DFT-PBE predicts that trigonal titanium oxide TiO2 (space group P-3m1) has a magnetic moment of 0.00 μB/atom.